Simulation summary

According to DFT-r2SCAN, CaMg3Zn (P2_1/m) has a volume of 24.3 Å³/atom.